tetragonal (P42/nmc) ZrO2 with Ba on 3.12% of the cation sites and compensating vacancies on 1.56% of the O sites, clamped to the polar phase's (111) plane at +3% biaxial strain, in its own lowest orientation, one quasi-random Zr31BaO63 cell
functional: r²SCAN+rVV10
remark: the tetragonal cell is distorted, and is tetragonal only on average
average AIM (Bader) charge of Ba: 1.55 e
average AIM (Bader) charge of Zr: 2.69 e
average AIM (Bader) charge of O: -1.35 e

reaction Ir(Me-amd)(CO)2(g) + 1/4 O2(g) → Ir(s) + CH3NC(CH3)NCH2(g) + 2 CO(g) + 1/2 H2O(g), Me-amd: N,N'-dimethylacetamidinate
functional: CCSD(T) with measured sublimation enthalpies
reaction enthalpy at 298 K: 0.73 eV

non-crystalline HfO₂ with 6.7 surface OH groups per square nanometer, reaction O-H* + Hf(NMe2)4 → O-Hf(NMe2)3* + HNMe2 (Hf(NMe2)4 = tetrakis(dimethylamido)hafnium) at a full inhibitor layer of hexanethiol (bound by HexSH + OH* → C6H13S* + H2O; 4.2 per nm²), less one molecule per cell,, 1.19 nm² cell
functional: optB88-vdW//r²SCAN+rVV10
remark: not checked against measurements; an unconfirmed saddle; one patch of a glass that a learned potential made
ΔE‡ relative to the separated reactants: 0.09 eV
barrier height measured from the adsorbed state: 1.19 eV
shift of the transition-state energy by the inhibitor, inhibited less uninhibited surface, each at its best site: 2.10 eV

clean Si(001)-2×1, with its top two layers of Ge, reaction Si2H6(g) → Si2H5* + H* (dissociative adsorption) at the two atoms of one dimer (bare Ge and bare Ge), 2.36 nm² cell
functional: transition-state theory on r²SCAN+rVV10
remark: this method missed its lab check on barriers
log rate (base 10, s⁻¹ per free site) with the gas at 1 Torr as the initial state, at 400 °C: 1.4
log rate (base 10, s⁻¹ per free site) with the gas at 1 Torr as the initial state, at 600 °C: 1.5
log rate (base 10, s⁻¹ per free site) with the gas at 1 Torr as the initial state, at 800 °C: 1.6
log rate (base 10, s⁻¹ per free site) with the gas at 1 Torr as the initial state, at 1000 °C: 1.7
log10(k/s⁻¹) from the adsorbed state at 400 °C: 8.1
log10(k/s⁻¹) from the adsorbed state at 600 °C: 9.0

clean Si(001)-2×1, band of the scissor of SiH2 bonded to two Ge (one mode per cell) at the reacting site after the step SiH2(g) → SiH2* (at neighbouring atoms of two dimers in one row (bare Ge and bare Ge)), 2.4 nm² cell
functional: r²SCAN+rVV10
remark: not checked against measurements; this method's intensities are noisy on Si and Ge, and weak ones by twofold or more; the product may have lower forms
IIR per cell (E ⊥ surface): 49 km/mol

low-density amorphous InGaZnO₄ (5.24 g/cm³), O atom (bonded to 2 In, 1 Ga and 1 Zn; 3.82 Å from the defect) at an O vacancy (charge +2; the missing O was bonded to 2 In, 1 Ga and 1 Zn; nearest metals Zn at 1.9 Å, Ga at 2.0 Å, In at 2.3 Å, In at 3.1 Å and In at 3.6 Å)
functional: r2SCAN
remark: such values missed their lab check; a learned potential made the glass; includes a lasting rearrangement of the glass
electric quadrupole coupling constant C_Q of the O-17 nucleus: -3.40 MHz
EFG asymmetry parameter η: 0.44

Cu (space group Fm3̄m), O hopping between interstitial positions, path: the lowest for long-range travel
functional: r2SCAN
remark: the same calculation in PBEsol missed its lab check
lowest principal value of the elastic dipole difference, saddle point minus orientation-averaged ground state (positive = expansive): -4.5 eV
intermediate principal component of the activation elastic dipole, saddle point minus orientation-averaged ground state (positive if it expands the crystal): 4.8 eV
max. principal value of the migration dipole tensor, transition state minus orientational average of the ground state (> 0 for expansion): 4.8 eV

Al(CH₃)₃ on the (110) surface of molybdenum precovered with 3.6 CH₃ species per nm², 1.12 nm² cell
functional: optB88-vdW//rev-vdW-DF2
remark: the same calculation in rev-vdW-DF2 missed its lab check on clean surfaces; an adsorbed state may be short-lived
weakening of adsorption relative to the clean surface (positive if weaker): 0.33 eV

SiH3CH3 adsorbed on Si-terminated NbSi2(10-12)
functional: rev-vdW-DF2
ΔE_ZPE,ads: -0.01 eV
q_Bader(ads): -0.44 e
work function change upon adsorption at one adsorbate per 1.53 nm²: -0.26 eV
upper end of the adsorbate's harmonic vibrational spectrum: 3032 cm-1

Si₃N₄ (space group P6₃/m), brittle cleavage parallel to the (112̄0) crystallographic plane, β-Si3N4-type structure, a cut that shares one atomic plane's atoms between the two sides, with N outermost on both sides
functional: r2SCAN
remark: this cut was chosen for its relaxed work, and a flat one may break fewer bonds
cohesive stress at a rigid separation of 1.4 Å: 27.6 GPa
cohesive stress at a rigid separation of 1.9 Å: 10.7 GPa
cohesive stress at a rigid separation of 2.6 Å: 2.97 GPa
cohesive stress at a rigid separation of 3.6 Å: 0.52 GPa

one added water molecule (whole or as two hydroxyls) in amorphous In-Zn oxide (In:Zn = 1:5), at a site beside a void where it rests at charge 0 as two hydroxyls, with O bonded to Zn at 1.97 Å, Zn at 2.07 Å, Zn at 2.10 Å, and O bonded to Zn at 1.94 Å, Zn at 2.01 Å, In at 2.21 Å, Fermi level at the conduction band minimum, against water vapour
functional: DD-PBE0
remark: a learned potential made the glass; not checked against measurements, and a related check on crystals missed; without dispersion; one site in one model
formation energy of the defect in the 0 charge state: -1.19 eV

LaOs₂Si₂ (space group I4/mmm), r2SCAN structure
functional: r²SCAN + Boltzmann transport with a constant relaxation time
remark: this method missed its lab check on Hall coefficients for a constant mean free path; so anisotropic that a polycrystal's value can lie far from the mean
ordinary Hall coefficient for B ∥ a and ωcτ ≪ 1 at 295 K (RH < 0 for electrons): 4.11 ×10⁻¹⁰ m³/C
ordinary part of the weak-field Hall coefficient at 295 K for H//c (RH < 0 if electron-like): 4.05 ×10⁻¹⁰ m³/C
directional mean of the ordinary Hall coefficient for ωcτ ≪ 1 at 295 K (RH < 0 for electrons): 4.09 ×10⁻¹⁰ m³/C

reaction SiCl* + H* → HCl* + Si* on Si-terminated MnP-type RhSi(011) (axes b < a < c)
functional: optB88-vdW//rev-vdW-DF2
remark: the same calculation in rev-vdW-DF2 missed its lab check
activation energy Ea (reference: reactants adsorbed separately): 1.45 eV

C₂H₄(ads) → 2 CH₂(ads) on W(110)
functional: r²SCAN+rVV10//rev-vdW-DF2
remark: not checked against measurements
reaction energy for separately adsorbed reactants and products: -0.46 eV

4H-SiC (space group P6₃mc), Co hopping between interstitial positions, path: the lowest for long-range travel within one plane, charge 0
functional: HSE06
remark: the supercell may bias an open shell's anisotropy; not checked against measurements
dE_m/dε for in-plane biaxial strain, (001) plane (ε > 0 in tension): -59 meV/%
(∂Em/∂ε)_min over orientations, uniaxial stress along [100], tension positive: -92 meV/%
maximum strain derivative of the migration barrier over orientations, uniaxial stress along [100] (tensile strain positive): 15 meV/%

H-covered GaN(0001)-2×2 with N adatoms, reaction CH3(g) + H* → CH4(g) (abstraction by a radical) at a surface N adatom, 1.05 nm² cell
functional: transition-state theory on ωB97M-V//r²SCAN+rVV10
remark: r2SCAN+rVV10 missed its lab check on barriers; a higher saddle may lie on the way; the barrier may be largely the molecule's release from another site
log rate (base 10, s⁻¹ per free site) with the gas at 1 Torr as the initial state, at 700 °C: 0.8
log rate (base 10, s⁻¹ per free site) with the gas at 1 Torr as the initial state, at 900 °C: 1.4
log rate (base 10, s⁻¹ per free site) with the gas at 1 Torr as the initial state, at 1100 °C: 1.9

hydrogen interstitial (H_i) in the vicinity of the interface between HfO₂/SiO₂ and Si₀.₅Ge₀.₅(001) coherently strained to silicon, 0.3 Å into the Si0.5Ge0.5 from interface 1, the upper (001) face of Si0.5Ge0.5 against SiO2, bonded to 1 Ge + 1 Si at charge +1, bonded to 1 Si at charge -1
functional: HSE06
remark: one site in one model; shallow levels aren't counted
q(EF = E_VBM), Si₀.₅Ge₀.₅: 1 e
charge state with the lowest formation energy for EF at the CBM of Si₀.₅Ge₀.₅: -1 e

Al (space group Fm3̄m), Co solute atom at an Al lattice site, coherent TB on (111),
functional: r2SCAN
nearest-neighbour distance of Co at the site closest to the fault plane: 2.726 angstrom
nearest-neighbor distance of Co far from the fault: 2.719 angstrom
defect relaxation volume away from the fault, in the bulk-like region: -10.5 Å³

amorphous InGaZnO_x (In/Ga/Zn molar ratio 2/2/1), O atom (bonded to 1 Ga and 3 Zn; 3.99 Å from the defect) at interstitial H (charge +1; as a hydroxyl; nearest metals Ga at 2.5 Å, Zn at 2.6 Å, In at 2.8 Å, In at 2.8 Å and In at 3.0 Å)
functional: r2SCAN
remark: such values missed their lab check; a learned potential made the glass
electric quadrupole coupling constant C_Q of the O-17 nucleus: -1.95 MHz
EFG asymmetry parameter η: 0.46

Ia-3 In₂O₃ containing 1.9×10²¹ Ti atoms/cm³ in place of 6.25% of the In atoms, periodic array of neutral dopants, site beside 6 O, at the undoped r2SCAN lattice, site symmetry 2, no spin-orbit coupling
functional: TASK on r²SCAN geometries
remark: not checked against measurements; another form is close in energy, and other methods may prefer it; dopant states pin the Fermi level, so the carrier count is an estimate
change in VBM energy due to doping, with the host atom cores as reference: -0.060 eV
unfolded spectral weight of the valence band maximum: 86 %
Ti-projected weight of the valence-band edge: 0.1 %
conduction-band shift ΔEc relative to the undoped crystal, aligned at the host cores: 0.035 eV
unfolded spectral weight of the conduction band minimum: 96 %
Ti contribution to the conduction band minimum: 1.1 %

reaction tmm* → CH2C(CH)CH2* + H* on Al-terminated RuAl(100), tmm: trimethylenemethane
functional: optB88-vdW//rev-vdW-DF2
remark: the same calculation in rev-vdW-DF2 missed its lab check
forward barrier Ea,fwd, referenced to the adsorbed reactant: 1.64 eV

6-cation-layer brookite TiO₂(001) slab in vacuum, indexed on a 9.2 × 5.4 × 5.1 Å cell, with 7 H2O taken up on each face per 50 Å² cell
functional: r²SCAN+rVV10
remark: not checked against measurements
mean d(M–O_2c) at the surface: 1.84 angstrom
Bader partial charge averaged over surface oxygen atoms bridging 2 cations: -1.10 e
mean d(M–O_3c) at the surface: 1.96 angstrom
Bader partial charge averaged over surface oxygen atoms bridging 3 cations: -1.19 e
mean metal–ligand bond length of surface OH species attached to 1 metal centre: 1.93 angstrom
mean Bader charge of surface μ_1-OH: -0.63 e

gas-phase dissociative electron attachment e⁻ + GeH3Ph → GeH2Ph + H⁻
functional: B2GP-PLYP-D3(BJ)//ωB97X-D3(BJ)
remark: not checked against measurements
thermochemical threshold Eth(0 K): 2.96 eV

amorphous oxide of Ga and Zn in the atomic ratio 1:1, Ga atom (neighbours O at 1.78, 1.84 and 1.85 Å; H at 1.67 Å; nearest metal Ga at 2.76 Å; 1.67 Å from the defect) at an O vacancy holding one H (charge +1; as H on metal; the missing O was bonded to 3 Ga; nearest metals Ga at 1.7 Å, Ga at 2.0 Å, Ga at 2.7 Å, Zn at 3.2 Å and Zn at 3.2 Å)
functional: LAK on r²SCAN geometries
remark: such values missed their lab check; a learned potential made the glass
C_Q(⁷¹Ga): 19.9 MHz
EFG asymmetry parameter η: 0.88